Crystal & Space group & Case & Functional & Remark & Substitution energy [eV] \\
\hline
Ag$_{5}$Cu$_{3}$ & Pmm2 & In-on-Ag substitution (In$_{\mathrm{Ag}}$) (next to 7 Ag and 6 Cu), 1 in every 20 substituted & r2SCAN+SOC & doubtful: it includes the strain energy of another functional's geometry & -0.26 \\
aluminum diboride (AlB$_{2}$) & P$\bar{3}$m1 & Re-on-Al substitution (Re$_{\mathrm{Al}}$), 1 in every 18 substituted & r²SCAN & - & 0.06 \\